a-InGaZnO4 (low density, 5.24 g/cc), O atom (bonded to 3 In at 2.04 to 2.15 Å), defect-free quenched configuration #8 by r2SCAN (remark: such values missed their lab check; a learned potential made the glass) → quadrupole coupling C_Q of ¹⁷O 5.19 MHz, field-gradient asymmetry η 0.55